Simulation summary

* C2SnZr (P-4m2, #115): PET-OMAD-S (machine-learned potential) ΔE_mix vs. F-43m ZrC and F-43m SnC 93.39 meV per atom